First-principles data

When the gas-phase protolysis MoH2(EtCp)2 + HCOOH → MoH2(EtCp)(HCOO) + EtCpH (EtCpH: 1-ethylcyclopentadiene) is calculated with ωB97M-V//ωB97X-D3(BJ), the ratio of the Eckart tunneling-corrected to the uncorrected rate constant for the highest TS at 100 °C is 1, the ratio of the Eckart tunneling-corrected to the uncorrected rate constant for the highest TS at 200 °C is 1, the ratio of the Eckart tunneling-corrected to the uncorrected rate constant for the highest TS at 300 °C is 1 and the ratio of the Eckart tunneling-corrected to the uncorrected rate constant for the highest TS at 400 °C is 1.